Calculated properties

When a Va(S)-Hᵢ pair in 2H-WS₂ (P6₃/mmc, hexagonal) (2H polytype, at the measured lattice, charge -1, C3v symmetry) is calculated with DFT (r2SCAN) (remark: the ground state's spin is unsure), the interatomic distance d_H–W from the defect H, averaged over 3 adjacent W atoms is 2.032 angstrom and the net integrated spin magnetization is 2 Bohr magnetons.